| Formula | Space group | Case | Functional | Remark | Ionization potential [eV] |
|---|---|---|---|---|---|
| NaCl-type rubidium bromide(110) surface | - | t_film = 19.4 Å | PBE+D3 | - | 5.5 |
| SbScSe2Te | R3m | sheet, 1 layer | LDA | doubtful | 4.8 |
| θ-aluminum oxide(100) surface | C2/m | t_film = 22.9 Å | PBE | - | 7.0 |
| GST124 | R3m | free-standing 2D crystal, 1-layer slab | revTPSS | doubtful | 5.1 |
| scheelite-type barium tungstate(001) surface | I4_1/a | t_film = 9.7 Å | PW91 | - | 7.0 |
| chromium thiophosphate | C2/m | free-standing 2D crystal, N = 2 layers | LDA | - | 5.7 |
| Sr2GaSbO6(100) surface | I4/m | t_film = 11.0 Å | PBEsol | - | 6.1 |
| MgZnSe2(10-10) surface | R-3m | t_film = 6.6 Å | r2SCAN | - | 5.0 |